Within r²SCAN+rVV10, Na2PoO6H4 (No. 15) is found to have a conduction-band effective mass of 0.68 m_e.

Within r2SCAN, NaAlC2N4 (No. 60) is found to have a conduction-band effective mass of 0.69 m_e.

Within r²SCAN+rVV10, C10H8CdN2O2S2 (No. 14) is found to have a conduction-band effective mass of 5.10 m_e.

Co2ZnSbO6 (No. 1) was studied in r²SCAN+U, where its conduction-band effective mass equals 4.10 m_e.

Within r²SCAN+rVV10, TaTlRb2Se4 (No. 121) is found to have a conduction-band effective mass of 1.10 m_e.

HfNpNa2N4 (No. 10) was studied in r2SCAN, where its conduction-band effective mass equals 3.70 m_e.

Within r2SCAN, M'-TaHoO4 is found to have a conduction-band effective mass of 1.90 m_e.

NpCr2Na3Se6 (No. 12) was studied in r2SCAN, where its conduction-band effective mass equals 1.60 m_e.

Within r2SCAN, rock-salt LiCl is found to have a conduction-band effective mass of 0.48 m_e.

Er2LaRb3Te6 (No. 12) was studied in r²SCAN+rVV10, where its conduction-band effective mass equals 0.53 m_e.

RhPtCuS4 (No. 74) was studied in r2SCAN, where its conduction-band effective mass equals 0.47 m_e.

Within r2SCAN, B2AsP (No. 122) is found to have a conduction-band effective mass of 0.31 m_e.

FeMnY2O6 (No. 14) was studied in r²SCAN+U, where its conduction-band effective mass equals 1.50 m_e.

Within r²SCAN+rVV10, ZrRa2Se4 (No. 139) is found to have a conduction-band effective mass of 0.26 m_e.

Within r²SCAN+rVV10, FrHCl2 (No. 71) is found to have a conduction-band effective mass of 0.44 m_e.

Sr4Bi6O19 (I23) was studied in r2SCAN, where its conduction-band effective mass equals 0.40 m_e.

Within r²SCAN+U, FeSr2O3Cl (No. 129) is found to have a conduction-band effective mass of 30.00 m_e.

Within r2SCAN, FrSr2Nb3O10 (P4/mmm) is found to have a conduction-band effective mass of 0.46 m_e.

CoLiPO4 (No. 15) was studied in r²SCAN+U, where its conduction-band effective mass equals 45.00 m_e.

orthorhombic MgC2O4·2H2O was studied in r²SCAN+rVV10, where its conduction-band effective mass equals 5.10 m_e.

Within r²SCAN+rVV10, ErTl2RbBr6 (No. 146) is found to have a conduction-band effective mass of 1.20 m_e.

SnMnCu2Te3S (No. 8) was studied in r²SCAN+rVV10, where its conduction-band effective mass equals 0.22 m_e.

Within r²SCAN+rVV10, AcPmS3 (No. 62) is found to have a conduction-band effective mass of 0.44 m_e.

GaTeS3 (P21/c) was studied in r²SCAN+rVV10, where its conduction-band effective mass equals 0.21 m_e.

C10H16O4 (No. 2) was studied in r²SCAN+rVV10, where its conduction-band effective mass equals 2.20 m_e.

Within r²SCAN+rVV10, ScAlSe3 (Ama2) is found to have a conduction-band effective mass of 0.98 m_e.

Pb3(IO3)2Cl4 (C2/c) was studied in r2SCAN, where its conduction-band effective mass equals 1.80 m_e.

Within r²SCAN+rVV10, HgLiBr3 (No. 36) is found to have a conduction-band effective mass of 0.47 m_e.

Within r²SCAN+rVV10, NpAg2Rb3Br9 (No. 164) is found to have a conduction-band effective mass of 6.70 m_e.

Within r2SCAN, ScCeS3 (No. 62) is found to have a conduction-band effective mass of 18.00 m_e.

C14H15N5O4 (P-1) was studied in r²SCAN+rVV10, where its conduction-band effective mass equals 18.00 m_e.

Within r²SCAN+rVV10, C15H10MnO7 (No. 15) is found to have a conduction-band effective mass of 4.50 m_e.